{"formula": "Ag4Al", "sg": "No. 71", "xc": "EAM (force field)", "remark": "without LO-TO splitting", "highest optical phonon frequency at Γ [cm^-1]": 236}
{"formula": "rhodium monoboride (RhB)", "sg": "No. 194", "xc": "sX-LDA", "calculated electronic band gap [eV]": 0.0}
{"formula": "beta-InSe", "sg": "P63/mmc", "xc": "r2SCAN+D3(BJ)", "frequency of the lowest Γ-point optical mode (negative values denote imaginary frequencies) [cm^-1]": 16.85}
{"formula": "PrAuSi", "sg": "P63mc", "xc": "PBEsol+SOC", "DOS within ~0.2 eV of EF [states/eV per atom]": 2.422, "maximum site-projected spin moment [Bohr magnetons]": 1.890, "maximum absolute local orbital moment [Bohr magnetons]": 1.662}
{"formula": "CsRbLi2Br4", "sg": "Amm2", "xc": "r2SCAN", "average electron effective mass [m0]": 0.39}
{"formula": "InGa3Te3Se", "sg": "No. 156", "xc": "r2SCAN+D3(BJ)", "V/N [Å^3/atom]": 30}
{"formula": "Cd3ZnSe4", "sg": "Cm", "xc": "MACE-MPA-0 (machine-learned potential)", "modulus of rigidity (Hill average) [GPa]": 15.47, "modulus of elasticity (Hill average) [GPa]": 41.44, "VRH Poisson's ratio": 0.340, "longitudinal sound velocity vl (polycrystalline) [km/s]": 3.490, "aggregate shear-wave velocity VS [km/s]": 1.720, "ΘD (elastic) [K]": 188.2}
{"formula": "CaAgYZn", "sg": "No. 99", "xc": "SOGGA", "remark": "doubtful", "DOS within ~0.2 eV of EF [states/eV per atom]": 0.596}
{"formula": "Sr2BaAl", "sg": "P4mm", "xc": "HSE06", "DOS within ~0.2 eV of EF [states/eV per atom]": 0.602, "mean Fermi speed [10⁵ m/s]": 3.515, "modulus of rigidity (Hill average) [GPa]": 11.20, "modulus of elasticity (Hill average) [GPa]": 27.13, "elastic stiffness c11 [GPa]": 32.43, "elastic stiffness c12 [GPa]": 6.17}
{"formula": "MgV2O6", "sg": "C2/m", "case": "-0.8% biaxial strain in the (001) plane", "xc": "PBEsol", "remark": "doubtful: this method may have relaxed the cell to another structure than the given one", "calculated minimum direct band gap [eV]": 2.743}
{"formula": "LaY3Pd4O10", "sg": "Pm", "case": "+1.2% biaxial strain in the (001) plane", "xc": "PBEsol", "energy relative to the unstrained structure [meV atom⁻¹]": 2.572, "⟨σ∥⟩ (tension positive) [GPa]": 2.661}
{"formula": "ScTiCu", "sg": "No. 129", "xc": "LDA", "DOS within ~0.2 eV of EF [states/eV per atom]": 1.336}
{"formula": "TiCu3", "sg": "No. 123", "xc": "EAM (force field)", "remark": "doubtful: it relaxed to a cell whose proportions differ from the given one's by over 8%", "bulk modulus B [GPa]": 72}
{"formula": "magnesium tetraphosphide (MgP4)", "sg": "No. 14", "xc": "PBEsol", "frequency of the lowest Γ-point optical mode (negative values denote imaginary frequencies) [cm^-1]": 122.6, "lattice thermal conductivity (κxx + κyy + κzz)/3 at room temperature [W/mK]": 7.474, "isotropic average of the lattice thermal conductivity tensor at room temperature in the absence of isotopic disorder [W/mK]": 7.539}
{"formula": "Ti2NiAg", "sg": "No. 123", "case": "constrained to the Sc2NiAg lattice", "xc": "HSE12s", "DOS within ~0.2 eV of EF [states/eV per atom]": 0.481, "spin polarization ratio near the Fermi energy [%]": 12.10, "maximum site-projected spin moment [Bohr magnetons]": 1.112}
{"formula": "ZnHgSe2", "sg": "No. 8", "xc": "TPSSh", "calculated electronic band gap [eV]": 0.7}
{"formula": "Lu3RhNi2", "sg": "No. 123", "xc": "SevenNet-l3i5 (machine-learned potential)", "frequency of the lowest Γ-point optical mode (negative values denote imaginary frequencies) [cm^-1]": 41.52}
{"formula": "In3AlSb2As2", "sg": "No. 160", "xc": "HSE06", "DOS within ~0.2 eV of EF [states/eV per atom]": 0.020}
{"formula": "Sn2Ge3S2Se3", "sg": "R3m", "case": "-1.5% uniaxial strain along [0001]", "xc": "r2SCAN", "mean transverse strain ε_trans [%]": 0.345}
{"formula": "Sr2Mg2SiGe", "sg": "No. 26", "xc": "HSE06", "ΔHf [eV/atom]": -0.5}
{"formula": "PbMg2ZnSe4", "sg": "Pm", "xc": "BEEF-vdW", "V/N [Å^3/atom]": 29}
{"formula": "TiMoRu2", "sg": "No. 63", "xc": "PBEsol", "remark": "without LO-TO splitting", "highest optical phonon frequency at Γ [cm^-1]": 289}
{"formula": "zinc aluminate spinel", "sg": "No. 227", "xc": "optB88-vdW", "calculated electronic band gap [eV]": 4.0}
{"formula": "BaSrZnAs2", "sg": "No. 36", "xc": "r2SCAN", "average electron effective mass [m0]": 0.16}